Computed values

1. beta-Si3N4 in P63/m, Bi_Si, charge -2, spin 1/2, about Cs symmetry, nucleus: Si with 4 N at 1.71 to 1.74 Å, 5.66 Å from the atom with the most spin, mean of 2 alike: r2SCAN on HSE06 geometries ∫(ρ↑ − ρ↓) dV over the atom's Voronoi cell 0.001 electrons
2. HfZrO4 in Pc, nearest-neighbor V_O–W_Hf pair, polar orthorhombic phase, Hf and Zr in alternate (001) planes, charge -1, spin 1/2, on the O site with 1 Hf and 2 Zr at a mean 2.11 Å, about C1 symmetry, nucleus: Zr with 6 O at 2.15 to 2.40 Å and 1 W at 2.81 Å, 2.81 Å from the atom with the most spin: DD-PBE0 on HSE06 geometries (remark: this charge is never the stable one; the ground state is unsure) ∫(ρ↑ − ρ↓) dV over the atom's Voronoi cell -0.033 electrons
3. m-HfO2, nearest-neighbor Si_Hf–In_Hf pair, charge 0, spin 1/2, about C1 symmetry, nucleus: Hf with 7 O at 2.05 to 2.23 Å, 3.1 Å from the atom with the most spin: PBEsol on HSE06 geometries (remark: a lower, rearranged state exists) ∫(ρ↑ − ρ↓) dV over the atom's Voronoi cell -0.003 electrons
4. C in Fd-3m, Os_C, charge +1, spin 1/2, about D2d symmetry, nucleus: Os with 12 C at 1.83 to 2.59 Å, part of the defect and with the most spin: PBEsol on HSE06 geometries (remark: not a gapped ground state in this method) ∫(ρ↑ − ρ↓) dV over the atom's Voronoi cell 0.460 electrons
5. monoclinic ZrO2, nearest-neighbor Ti_Zr–F_O pair, charge 0, spin 1/2, on the O site with 3 Zr at a mean 2.09 Å, about C1 symmetry, nucleus: F with 1 Ti at 2.14 Å and 2 Zr at 2.18 to 2.28 Å, part of the defect, 2.14 Å from the atom with the most spin: DFT-HSE06 ∫(ρ↑ − ρ↓) dV over the atom's Voronoi cell 0.014 electrons, p-orbital spin population in the atom's PAW sphere 0.001 electrons
6. 3C-SiC in F-43m, Fe_Si, 3C polytype, charge +2, spin 1, about Td symmetry, nucleus: Si with 4 C at 1.87 to 1.92 Å, 3.11 Å from the atom with the most spin, mean of 12 alike: r2SCAN on HSE06 geometries (remark: may be spin-contaminated) ∫(ρ↑ − ρ↓) dV over the atom's Voronoi cell 0.013 electrons
7. wurtzite AlN in P63mc, Sr on Al's site, charge +2, spin 3/2, about Cs symmetry, nucleus: N with 4 Al at 1.85 to 1.91 Å, 2.78 Å from the atom with the most spin, mean of 2 alike: r2SCAN on HSE06 geometries (remark: the ground state is unsure) ∫(ρ↑ − ρ↓) dV over the atom's Voronoi cell 0.066 electrons
8. wurtzite GaN, nearest-neighbor N_i–Mn_Ga pair, charge -1, spin 2, about Cs symmetry, nucleus: Mn with 5 N at 1.92 to 2.12 Å, part of the defect and with the most spin: DFT-HSE06 ∫(ρ↑ − ρ↓) dV over the atom's Voronoi cell 3.962 electrons, spin-up minus spin-down s occupation in the atom's PAW sphere 0.026 electrons, p-orbital spin population in the atom's PAW sphere 0.066 electrons, d-orbital spin population in the atom's PAW sphere 3.780 electrons
9. zircon (ZrSiO4), nearest-neighbor P_Si–Al_Si pair, charge +1, spin 1/2, about Cs symmetry, nucleus: P with 4 O at 1.54 Å, part of the defect, 5.24 Å from the atom with the most spin: r2SCAN on HSE06 geometries ∫(ρ↑ − ρ↓) dV over the atom's Voronoi cell 0.000 electrons
10. rutile SnO2, Hg_Sn, charge 0, spin 1, about D2h symmetry, nucleus: Sn with 6 O at 2.04 to 2.07 Å, 3.75 Å from the atom with the most spin, mean of 4 alike: DFT-HSE06 ∫(ρ↑ − ρ↓) dV over the atom's Voronoi cell 0.000 electrons, spin-up minus spin-down s occupation in the atom's PAW sphere -0.002 electrons, d-orbital spin population in the atom's PAW sphere 0.004 electrons, f-projected spin magnetization within the atom's PAW sphere 0.001 electrons
11. zinc-blende SiGe in F-43m, interstitial Mn, an ordered alloy, charge +2, spin 5/2, about Td symmetry, nucleus: Si with 4 Ge at 2.40 to 2.47 Å and 1 Mn at 2.51 Å, 2.51 Å from the atom with the most spin, mean of 4 alike: DD-PBE0 on HSE06 geometries ∫(ρ↑ − ρ↓) dV over the atom's Voronoi cell 0.061 electrons
12. rutile TiO2 in P42/mnm, nearest-neighbor V_O–Mg_Ti pair, charge -1, spin 1/2, about C1 symmetry, nucleus: Ti with 6 O at 1.97 to 2.05 Å, with the most spin: DFT-HSE06 ∫(ρ↑ − ρ↓) dV over the atom's Voronoi cell 0.754 electrons, spin-up minus spin-down s occupation in the atom's PAW sphere 0.007 electrons, p-orbital spin population in the atom's PAW sphere 0.006 electrons, d-orbital spin population in the atom's PAW sphere 0.731 electrons